Calculated properties

Crystal  Space group  Method  Result
RbBeScTe3  Cmcm  r2SCAN+rVV10  electrons per atom (filled shells, Te 5p) 4.6; band centre from the valence band top (filled shells, Te 5p) -2.36 eV
SrIn5Al  P4/mmm  DFT (r2SCAN)  bulk modulus 42 GPa
HfAu6Zn5  P2/m  DFT (r2SCAN)  states at the Fermi level per eV per atom of its element (Hf 5d) 0.87; states at the Fermi level per eV per atom of its element (Au 5d) 0.065; states at the Fermi level per eV per atom of its element (Zn 3d) 0.005
Yb8Cl17  C2/c  DFT (r2SCAN)  energy of formation -2.65 eV per atom
K2NaCrO4  I-4  r2SCAN+U  energy above hull 25 meV/atom; density 2.76 g/cm³
AgTeI3  P1  r2SCAN+rVV10  mean Bader basin volume (Ag) 22.6 Å³; mean Bader basin volume (Te) 31.8 Å³; mean Bader basin volume (I) 44.1 Å³
Ba9Sb3N2  P-3m1  r2SCAN+rVV10  mean Bader basin volume (Ba) 30.6 Å³; mean Bader basin volume (Sb) 57.3 Å³; mean Bader basin volume (N) 17.8 Å³
KTe3O6F  R-3  r2SCAN+SOC  valence spin splitting 0.00 meV; valence spin splitting coefficient α 0.00 eV Å; conduction spin splitting 0.00 meV; conduction spin splitting coefficient α 0.00 eV Å